r²SCAN+rVV10 run on triclinic ZrCu2RbCl8 (space group P-1) finished: electron effective mass m* = 14.00 mₑ
r²SCAN+rVV10 run on triclinic ReCO4N3H6 (space group P-1) finished: electron effective mass m* = 8.90 mₑ
r²SCAN+rVV10 run on monoclinic URb3Te4 (space group P2/c) finished: electron effective mass m* = 9.20 mₑ
r2SCAN run on CsMnIO6 (space group P312) finished: electron effective mass m* = 2.70 mₑ